Computed values

r²SCAN run on keithconnite (Pd20Te7), (0001)-oriented surface finished: electron work function = 4.66 eV
r2SCAN+rVV10 run on orthorhombic MgCd3Te4 [Amm2] finished: B_0 = 42 GPa